Formula, Space group, Theory, Atomic volume [Å3/atom]
SnIrO4, P2/c, r²SCAN+rVV10, 11.3
Mo₂PdCu, P2₁, r2SCAN meta-GGA, 14.5
Ba₂CuSb, Fm3̄m, r²SCAN+rVV10, 34.1
ZrSn₂O₆, P2₁/c, r²SCAN+rVV10, 12.2
FeGa2Sn, Pccn, r2SCAN meta-GGA, 17.1
Cs₄NaInSn₃, Cc, r2SCAN meta-GGA, 46.9
LiCuZnCrO₄, P2/m, r²SCAN+U, 9.4
Y₂TiO₃(O₂)₂, Cmc2₁, r²SCAN+rVV10, 12.2
WSbO₅, P2₁, r²SCAN+rVV10, 12.5
Co₂Ni₃In, Cm, r2SCAN meta-GGA, 12.5
LaCoN, P4₂/mmc, r2SCAN meta-GGA, 16.6
Sr₂YSnN₃, P2₁/m, r2SCAN meta-GGA, 19.1